DFT results

r2SCAN+rVV10 run on AlSbSe4 in C2/m finished: mean on-site force constant Φii of Al = 104 N/m, mean on-site force constant Φii of Sb = 172 N/m, mean on-site force constant Φii of Se = 101 N/m
r2SCAN meta-GGA run on SrCa(O2)2 in C2 finished: average vibrational frequency of the strontium atoms = 154 1/cm, average vibrational frequency of the calcium atoms = 220 1/cm, average vibrational frequency of the oxygen atoms = 371 1/cm
r2SCAN+rVV10 run on AgCuZnSnTe4 in I-4 finished: phonon free energy at 50 K = 20 meV/atom, phonon free energy at 100 K = 12 meV/atom, phonon free energy at 200 K = -16 meV/atom, phonon free energy at 298 K = -56 meV/atom, phonon free energy at 600 K = -224 meV/atom, phonon free energy at 1000 K = -506 meV/atom
r2SCAN and HSE06 run on Cu2Sc2O5 in Pna21 (remark: signs depend on the cell's orientation) finished: piezoelectric strain coefficient d15 = -0.1 pC/N, piezoelectric strain coefficient d24 = 0.0 pC/N, piezoelectric strain coefficient d31 = -0.5 pC/N, piezoelectric strain coefficient d32 = -0.1 pC/N, piezoelectric strain coefficient d33 = 0.1 pC/N
r2SCAN+rVV10 run on AgMg2AlTe4 in I-42m finished: mean on-site force constant Φii of Ag = 46 N/m, mean on-site force constant Φii of Mg = 82 N/m, mean on-site force constant Φii of Al = 137 N/m, mean on-site force constant Φii of Te = 108 N/m
r2SCAN+rVV10 run on SrGa2Se2S2 in Cccm finished: root-mean-square displacement of Sr along one axis at 298 K = 0.114 Å, root-mean-square displacement of Ga along one axis at 298 K = 0.102 Å, root-mean-square displacement of Se along one axis at 298 K = 0.103 Å, root-mean-square displacement of S along one axis at 298 K = 0.104 Å
r2SCAN meta-GGA run on PbSb2O6-type SrSb2O6 in P-31m finished: root-mean-square displacement of Sr along one axis at 0 K = 0.041 Å, root-mean-square displacement of Sb along one axis at 0 K = 0.031 Å, root-mean-square displacement of O along one axis at 0 K = 0.055 Å
r2SCAN meta-GGA run on Y6PtO12 in R-3 (remark: without LO-TO splitting) finished: maximum zone-center phonon frequency (no LO-TO splitting) = 641 1/cm
r2SCAN with spin–orbit coupling run on BaMgP2O7 in P21/c, holes (remark: The holes are so heavy that they may hop rather than move in bands, which the calculation assumes) finished: S (600 K, doping 1e+18 cm⁻³) = 809 μV/K, S (600 K, doping 1e+19 cm⁻³) = 611 μV/K, S (600 K, doping 1e+20 cm⁻³) = 413 μV/K, S (600 K, doping 1e+21 cm⁻³) = 215 μV/K
r2SCAN+U run on mullite-type NdMn2O5 finished: mass-specific isochoric heat capacity at 298 K = 0.445 J/g·K
r2SCAN and r2SCAN+rVV10 run on InSe3 (indium selenide) in P1 finished: ion-clamped dielectric constant = 8.09, lattice contribution to the permittivity ε_latt = 4.04, index of refraction = 2.85, double refraction = 0.424, normal-incidence reflectance below the band gap = 0.230, electronic part of the polarisability (αel) = 19.4 Å³ per formula unit
r2SCAN+U run on 4H-BaMnO3 in P63/mmc, at 600 K finished: median MFP of heat-carrying phonons = 18 nm, median group velocity of heat-carrying phonons = 3.0 km/s, median relaxation time τ of the heat carriers = 6.5 ps